PET-MAD-S 1.6+D3(BJ) (machine-learned potential) run on BaAt2 [P-3m1] finished: volume = 56.3 Å³/atom